DFT results

With HISS, we obtain for vacant As site near the boundary between HfO2 and GaAs(110) (IF 1, upper (110) GaAs face against HfO2, depth 0.9 Å in GaAs, NN: 3 Ga, 1 Hf) (remark: one site in one model; includes a wider rearrangement of the stack; the defect moves or rebonds away from this site; not converged with the cell's size; the same calculation in HSE06 missed its lab check) an Et − Ev (-1/-3), GaAs of 1.27 eV. Calculations on the recoil ejection of N from the surface of GaN(0001), with H on three in four of the top Ga atoms (PKA: N with 4 N–Ga bonds to the surface, depth from topmost atom: 2.31 Å, direction: outward normal, cell: 1.05 nm², temperature: 0 K) with r²SCAN (remark: not checked against measurements) yield a frozen-geometry removal energy E_rem of neutral N of 8.31 eV.